Within r²SCAN, intermetallic FePd3 (Imm2, orthorhombic) is found to have a worst-axis resistivity scaling figure of merit ρ_0 × λ of 18.1 ×10⁻¹⁶ Ω m² and a spin polarisation of the current of 49 %.
intermetallic Mg8Ga3 (P-1, triclinic) was studied in r²SCAN, where its worst-axis resistivity scaling figure of merit ρ_0 × λ equals 19.3 ×10⁻¹⁶ Ω m².
intermetallic YZrCu (P4/nmm, tetragonal) was studied in r²SCAN, where its worst-axis resistivity scaling figure of merit ρ_0 × λ equals 49.9 ×10⁻¹⁶ Ω m².
Mn2Ni3Al (P-3m1) was studied in r²SCAN, where its worst-axis resistivity scaling figure of merit ρ_0 × λ equals 13.8 ×10⁻¹⁶ Ω m² and its spin polarisation of the current equals 72 %.
Within r²SCAN, YPd5Sn (P4/mmm) is found to have a worst-axis resistivity scaling figure of merit ρ_0 × λ of 26.7 ×10⁻¹⁶ Ω m².
intermetallic Zr8VSn2 (Immm, orthorhombic) was studied in r²SCAN, where its worst-axis resistivity scaling figure of merit ρ_0 × λ equals 29.0 ×10⁻¹⁶ Ω m² and its spin polarisation of the current equals 1 %.
the manganese indium carbide Mn2InC (P63/mmc, hexagonal) was studied in r²SCAN, where its worst-axis resistivity scaling figure of merit ρ_0 × λ equals 46.8 ×10⁻¹⁶ Ω m².
Within r²SCAN, the hafnium vanadium boride HfV3B4 (Pmm2, orthorhombic) is found to have a worst-axis resistivity scaling figure of merit ρ_0 × λ of 28.9 ×10⁻¹⁶ Ω m².
NbGaAl2 (I-4m2) was studied in r²SCAN, where its worst-axis resistivity scaling figure of merit ρ_0 × λ equals 134 ×10⁻¹⁶ Ω m².
Within r²SCAN, the scandium rhodium iridium carbide Sc2Rh4Ir2C (I4/mmm, tetragonal) is found to have a worst-axis resistivity scaling figure of merit ρ_0 × λ of 10.9 ×10⁻¹⁶ Ω m².
Within r²SCAN, intermetallic Ca2Ir2Zn3 (C2/m, monoclinic) is found to have a worst-axis resistivity scaling figure of merit ρ_0 × λ of 28.0 ×10⁻¹⁶ Ω m².
the yttrium palladium phosphide Y2Pd3P (Fmmm, orthorhombic) was studied in r²SCAN, where its worst-axis resistivity scaling figure of merit ρ_0 × λ equals 206 ×10⁻¹⁶ Ω m².
Within r²SCAN, Co2Ni13 (P-1) is found to have a worst-axis resistivity scaling figure of merit ρ_0 × λ of 8.17 ×10⁻¹⁶ Ω m² and a spin polarisation of the current of 68 %.
intermetallic Sc3MoRu4 (P4/mmm, tetragonal) was studied in r²SCAN, where its worst-axis resistivity scaling figure of merit ρ_0 × λ equals 40.9 ×10⁻¹⁶ Ω m².
Within r²SCAN, intermetallic LaAgZnGa2 (I-4m2, tetragonal) is found to have a worst-axis resistivity scaling figure of merit ρ_0 × λ of 15.8 ×10⁻¹⁶ Ω m².
Within r²SCAN, Ni3Cu4Zn (C2/m) is found to have a worst-axis resistivity scaling figure of merit ρ_0 × λ of 10.6 ×10⁻¹⁶ Ω m².
the nickel rhodium germanide Ni15RhGe4 (P4/mmm, tetragonal) was studied in r²SCAN, where its worst-axis resistivity scaling figure of merit ρ_0 × λ equals 37.4 ×10⁻¹⁶ Ω m² and its spin polarisation of the current equals 23 %.
intermetallic Zr2TiIn (C2/m, monoclinic) was studied in r²SCAN, where its worst-axis resistivity scaling figure of merit ρ_0 × λ equals 38.7 ×10⁻¹⁶ Ω m².
intermetallic Co5Ni4 (I4/mmm, tetragonal) was studied in r²SCAN, where its worst-axis resistivity scaling figure of merit ρ_0 × λ equals 8.36 ×10⁻¹⁶ Ω m² and its spin polarisation of the current equals 73 %.
intermetallic Ca8In2Bi (C2/m, monoclinic) was studied in r²SCAN, where its worst-axis resistivity scaling figure of merit ρ_0 × λ equals 48.1 ×10⁻¹⁶ Ω m² and its spin polarisation of the current equals 41 %.
Within r²SCAN, Mn6FeSnN2 (P4/mmm) is found to have a worst-axis resistivity scaling figure of merit ρ_0 × λ of 23.3 ×10⁻¹⁶ Ω m² and a spin polarisation of the current of 34 %.
Within r²SCAN, Sc6FeCo5 (Immm) is found to have a worst-axis resistivity scaling figure of merit ρ_0 × λ of 24.6 ×10⁻¹⁶ Ω m².
Within r²SCAN, CaZn6Al (P4/mmm) is found to have a worst-axis resistivity scaling figure of merit ρ_0 × λ of 15.2 ×10⁻¹⁶ Ω m².
the lanthanum platinum silicide LaPtSi2 (Cmcm, orthorhombic) was studied in r²SCAN, where its worst-axis resistivity scaling figure of merit ρ_0 × λ equals 29.0 ×10⁻¹⁶ Ω m².